Within r2SCAN+rVV10, Ca₂LaPaBi₄ intermetallic (space group P2/m) is found to have an electron effective mass along [010] of 2.1 m_0, an effective mass mn* for electrons 6° away from [101] of 2.8 m_0 and an effective mass mn* for electrons 5° away from [10−1] of 14 m_0. Within r2SCAN, the vanadium molybdenum boride VMoB₃ (space group Cmcm) is found to have an atomic volume of 8.8 Å3/atom. Within r2SCAN+U, Fe₂(HPO₃)F₂ (space group Pnma) is found to have an atomic volume of 11.3 Å3/atom. Within r2SCAN+rVV10, TiSiTe6 (space group C2/m) is found to have a stiffness matrix element C11 of 31.0 GPa, a stiffness matrix element C12 of 11.4 GPa, a stiffness matrix element C13 of 10.9 GPa, a stiffness matrix element C22 of 93.9 GPa, a stiffness matrix element C23 of 16.9 GPa and a stiffness matrix element C33 of 49.9 GPa. Within r2SCAN+rVV10, La6PdSb2 (space group P-62m) is found to have a calculated E_gap with SO coupling of 0.00 eV. the yttrium nickel ruthenium germanide Y₂Ni₃RuGe₄ (space group P-4m2) was studied in r2SCAN, where its average Bader volume of Y equals 14.9 Å³, its average Bader volume of Ni equals 14.5 Å³, its average Bader volume of Ru equals 19.1 Å³ and its average Bader volume of Ge equals 17.1 Å³. EuMgZn (space group P-62m) was studied in r2SCAN, where its mean Bader charge on europium atoms equals 1.07 e, its mean Bader charge on magnesium atoms equals 1.03 e and its mean Bader charge on zinc atoms equals -2.10 e. YRh₂Ga intermetallic (space group R-3m) was studied in r2SCAN, where its bare intraband plasma frequency ħω_p equals 2.92 eV, its lowest unscreened intraband plasma energy over electric-field directions equals 2.36 eV, its lowest-energy plasmon equals 12.73 eV, its localized surface plasmon resonance quality factor −ε1/ε2 at 633 nm equals 0.19, its solar energy absorption of an opaque layer equals 37 % and its T_vis of a 10 nm film equals 20 %. Within r2SCAN, V₆SiC₄ (space group Cmcm) is found to have a Vzz(Si) of 1.08 ×10²¹ V/m² and an asymmetry parameter of the electric field gradient at Si of 0.90. Within r2SCAN, MgZnGa2 (space group Pnma) is found to have a shear elastic modulus of 27.3 GPa, a Young's modulus of 72.1 GPa, a Poisson's ratio (μ) of 0.32, a crystallographic density Dx of 5.51 g cm⁻³, a bulk modulus (K) of 66.3 GPa and a universal anisotropy index (5G_V/GR + KV/KR − 6) of 0.46. Within r2SCAN, Cu₃OF₅ (space group P2₁) is found to have a mean Bader charge on copper atoms of 1.48 e, a mean Bader charge on oxygen atoms of -0.94 e and a mean Bader charge on fluorine atoms of -0.70 e. Sr₃Mg₇In₄ intermetallic (space group C2/m) was studied in r2SCAN, where its atomic volume equals 27.9 Å3/atom. Rb₃P₆N₁₁ (space group P4₁32) was studied in r2SCAN, where its Vzz(P) equals 4.73 ×10²¹ V/m² and its asymmetry parameter of the electric field gradient at P equals 0.73. Within r2SCAN+rVV10, the scandium zirconium antimonide Sc₅ZrSb₆ (space group C2/m) is found to have an ε′(633 nm) of 8.7 and an imaginary part of the relative permittivity at 633 nm of 16. Within r2SCAN+rVV10, RuSnSb6 (space group C2/m) is found to have an atomic volume of 28.6 Å3/atom. the sodium zinc fluoride Na₆ZnF₈ (space group Fm-3m) was studied in r2SCAN, where its formation energy per atom equals -2.89 eV atom⁻¹.